DFT results

formula; symmetry; functional; result
Li6Gd2UN6; P-31m; HSE06; "calculated direct band gap 2.56 eV; calculated band gap with SOC 2.30 eV"
triclinic Cu₂CoF₈; No. 2; HSE06; calculated direct band gap 0.77 eV
Ag2PdAuBr6; P1; HSE06; "calculated direct band gap 1.15 eV; calculated band gap with SOC 1.08 eV"
cubic MgUF₆; No. 225; r²SCAN+U; "calculated direct band gap 2.20 eV; calculated band gap with SOC 1.94 eV"
K3LaP2S8; P21/c; HSE06; "calculated direct band gap 3.46 eV; calculated band gap with SOC 3.46 eV"
monoclinic Ba₂MnCrO₆; No. 12; HSE06; calculated direct band gap 2.49 eV
monoclinic Ag₂CrO₂(PO₄); No. 12; HSE06; calculated direct band gap 1.92 eV
orthorhombic LiMg₂AlS₄; No. 31; r²SCAN; calculated direct band gap 4.54 eV